{"compound": "TaW₄Mo₄", "space_group": "I4/mmm, tetragonal", "method": "SevenNet-0 (machine-learned potential)", "remark": "without LO-TO splitting", "highest optical phonon frequency at Γ [cm⁻¹]": 193}
{"compound": "LuRhIn₅", "space_group": "P4/mmm, tetragonal", "method": "r2SCAN", "remark": "without LO-TO splitting", "highest optical phonon frequency at Γ [cm⁻¹]": 192}
{"compound": "UNi2Al3", "space_group": "P6/mmm", "method": "r2SCAN", "remark": "not the ground state; doubtful; without LO-TO splitting", "highest optical phonon frequency at Γ [cm⁻¹]": 505}
{"compound": "CoNi₃Ag₄", "space_group": "R3m, rhombohedral", "method": "MACE-MPA-0 (machine-learned potential)", "remark": "without LO-TO splitting", "highest optical phonon frequency at Γ [cm⁻¹]": 246}
{"compound": "TaMnAl₂", "space_group": "P4/mmm, tetragonal", "method": "PBEsol", "remark": "without LO-TO splitting", "highest optical phonon frequency at Γ [cm⁻¹]": 344}
{"compound": "TaPd2Ni", "space_group": "I4/mmm", "method": "PET-OMat-S (machine-learned potential)", "remark": "without LO-TO splitting", "highest optical phonon frequency at Γ [cm⁻¹]": 230}
{"compound": "LaBiAl₂O₆", "space_group": "P4/mmm, tetragonal", "method": "SevenNet-0 (machine-learned potential)", "remark": "without LO-TO splitting", "highest optical phonon frequency at Γ [cm⁻¹]": 680}
{"compound": "Hg₆S₃Se₂Te", "space_group": "R3m, rhombohedral", "method": "Stillinger-Weber (force field)", "remark": "without LO-TO splitting", "highest optical phonon frequency at Γ [cm⁻¹]": 338}
{"compound": "K₃Cl₂Br", "space_group": "P3̄m1, trigonal", "method": "PBEsol", "remark": "without LO-TO splitting", "highest optical phonon frequency at Γ [cm⁻¹]": 176}
{"compound": "Ga₆PAs₅", "space_group": "R3, rhombohedral", "method": "PET-MAD-S 1.6 (machine-learned potential)", "remark": "without LO-TO splitting", "highest optical phonon frequency at Γ [cm⁻¹]": 334}
{"compound": "ZrPd5Zn", "space_group": "P4/mmm", "method": "SG4", "remark": "without LO-TO splitting", "highest optical phonon frequency at Γ [cm⁻¹]": 252}
{"compound": "Cu₅RuAl₆", "space_group": "Cmmm, orthorhombic", "method": "HSE06", "remark": "without LO-TO splitting", "highest optical phonon frequency at Γ [cm⁻¹]": 367}